HfPb$_2$GeO$_8$ (Cmmm) | GGA-PBEsol | ΔH$_f$ -1.68 eV/atom
Ti2InN (R-3m) | SCAN (remark: doubtful: it includes the strain energy of another functional's geometry) | ΔH$_f$ -1.22 eV/atom